Simulation summary

ZnS2H2 (space group No. 43), (010) face by r2SCAN -> surface energy 0.29 J/m2
CuBi2O4 (space group No. 130), (102) face by r2SCAN -> surface energy 0.63 J/m2
BeTiN2 (space group Pna21), (011) surface by r2SCAN -> surface energy 1.80 J/m2
AgRhGd2 (space group No. 123), (102) face by r2SCAN -> surface energy 0.94 J/m2
Cs2GaAlSe4 (space group C2/c), (110) surface by r2SCAN -> surface energy 0.31 J/m2
cubic inverse perovskite Ca3SiO, (210) face by PBEsol -> surface energy 1.11 J/m2
Hf4CaN6 (space group No. 63), (130) face by PBEsol -> surface energy 1.54 J/m2
MgGeV2O8 (space group No. 1), (001) face by r2SCAN (remark: may be polar) -> surface energy 0.72 J/m2
Ti10Ge3Si3 (space group No. 189), (11-22) face by r2SCAN -> surface energy 2.06 J/m2
ZrHfO4 (space group No. 4), (201) face by r2SCAN -> surface energy 1.50 J/m2
Ga6CdMg16PbAg8S32 (space group No. 16), (101) face by r2SCAN (remark: may be polar) -> surface energy 0.60 J/m2
Ge3Se5 (space group No. 164), (10-11) face by r2SCAN -> surface energy 0.14 J/m2
Al4OsSr (space group No. 51), (001) face by r2SCAN -> surface energy 0.85 J/m2
Os2ZrSc (space group No. 225), (100) face by r2SCAN -> surface energy 2.81 J/m2
Re3Nb2Ta (space group No. 6), (011) face by r2SCAN -> surface energy 3.00 J/m2
LiGdHg14Be4Se20 (space group P1), (10-1) surface by r2SCAN+rVV10 -> surface energy 0.41 J/m2
Ga2W (space group No. 63), (101) face by r2SCAN -> surface energy 1.76 J/m2
InMn3Bi2O11 (space group No. 201), (111) face by r2SCAN -> surface energy 0.69 J/m2
OsW5NbTa2 (space group No. 12), (50-1) face by r2SCAN -> surface energy 3.16 J/m2
Ag3Ge2Si3P6 (space group No. 217), (110) face by r2SCAN -> surface energy 1.02 J/m2
Na2O (space group Pnma), (001) surface by r2SCAN -> surface energy 0.51 J/m2
Tb2TeS2 (space group No. 71), (011) face by r2SCAN -> surface energy 0.41 J/m2
Mg2NdSbO6 (space group No. 148), (01-12) face by r2SCAN -> surface energy 1.39 J/m2
ZnMgLi2As2 (space group No. 122), (110) face by r2SCAN -> surface energy 0.65 J/m2
CdLiTeBr (space group No. 31), (010) face by r2SCAN -> surface energy 0.14 J/m2
AlCuLi2 (space group No. 216), (100) face by r2SCAN -> surface energy 1.04 J/m2
PtBa2H4 (space group No. 139), (102) face by r2SCAN+rVV10 -> surface energy 0.61 J/m2
La4O4TeSe (space group No. 164), (01-11) face by r2SCAN -> surface energy 0.64 J/m2
Hf3In4O12 (space group No. 2), (111) face by r2SCAN -> surface energy 0.92 J/m2
Ni2Lu2O7 (space group No. 227), (110) face, spin-unpolarized by r2SCAN (remark: may be polar) -> surface energy 1.89 J/m2
LiMnS2 (space group C2/m), (11-1) surface by r2SCAN -> surface energy 0.31 J/m2
VTaO4 (space group No. 109), (100) face by r2SCAN+rVV10 -> surface energy 1.17 J/m2